DFT results

Within PBEsol, Ni at the Si position in wurtzite-derived ZnSiN2 (1 in 8) is found to have a total spin magnetic moment of the cell of 2 μB and a maximum local spin moment of 1.053 μB.